First-principles data

Within HSE06, Cs$_2$GeO$_3$ [Cmce, #64] is found to have a computed E$_g$ of 4.81 eV.
Sr2NiTiO6 [Fm-3m] was studied in HSE06, where its computed E$_g$ equals 1.67 eV.